Calculated properties

1. MgTiCuZn (F-43m, no. 216), +2% biaxial strain in the (110) plane: OFR2 density of states within about 0.2 eV of the Fermi level 0.532 states/eV per atom, mean Fermi velocity 4.137 10⁵ m/s
2. Ag2SnSb2 (R-3m, no. 166), on the lattice of Au2SnSb2: GGA-PBEsol density of states within about 0.2 eV of the Fermi level 0.504 states/eV per atom
3. Ca2HfNbN4 (P2/m): WC density of states within about 0.2 eV of the Fermi level 0.220 states/eV per atom
4. Mg3Pt2Ag (P4/mmm, no. 123): BEEF-vdW density of states within about 0.2 eV of the Fermi level 0.319 states/eV per atom